DFT results

tetragonal AuPO4 (I-4); DFT-r2SCAN; in-plane (ab) electron effective mass 3.4 mₑ; electron effective mass along c 5.2 mₑ
triclinic Na2B2O4(OH)4·6H2O (P-1); r2SCAN+rVV10; electron m* at 16° relative to the a axis 1.3 mₑ; electron effective mass along a direction 14° from [1−10] 2.3 mₑ; electron effective mass in a direction tilted 5 degrees from the perpendicular to the ab plane 4.8 mₑ
trigonal KNa3(SeO3)2 (P-3); DFT-r2SCAN; in-plane (ab) electron effective mass 1.2 mₑ; electron effective mass along c 1.5 mₑ
monoclinic Rb2BiPuSe4 (P2/m); r2SCAN+rVV10; me* along b 2.9 mₑ
hexagonal Ac(OH)3 (P63/m); DFT-r2SCAN; in-plane (ab) electron effective mass 0.54 mₑ; electron effective mass along c 0.48 mₑ
hexagonal GdTa7O19 (P-6c2); DFT-r2SCAN; in-plane (ab) electron effective mass 5.7 mₑ; electron effective mass along c 1.4 mₑ
tetragonal CsBi4F13 (I-4); DFT-r2SCAN; in-plane (ab) electron effective mass 4.3 mₑ; electron effective mass along c 0.98 mₑ
triclinic C16H24N2NiO14S2 (P-1); r2SCAN+rVV10; effective electron mass at 13° to the a* axis 3.9 mₑ; effective mass of electrons at an angle of 4° to the crystallographic b axis 7.6 mₑ
monoclinic KPr(CO3)2 (C2/c); DFT-r2SCAN; conduction-band effective mass along the bc-plane normal 0.98 mₑ; me* along b 1.1 mₑ; electron effective mass along c 4.5 mₑ
monoclinic TlAsO2 (Cc); r2SCAN+rVV10; electron m* at 15° relative to the a axis 0.45 mₑ; me* along b 0.55 mₑ; electron effective mass in a direction tilted 15 degrees from the perpendicular to the ab plane 0.59 mₑ
monoclinic Se2O2F2 (C2); r2SCAN+rVV10; effective electron mass at 7° to the a* axis 0.48 mₑ; electron m* at 7° relative to the c axis 1.9 mₑ; me* along b 12 mₑ
trigonal Na2PdTeO6 (P-31c); DFT-r2SCAN; in-plane (ab) electron effective mass 2.4 mₑ; electron effective mass along c 3.0 mₑ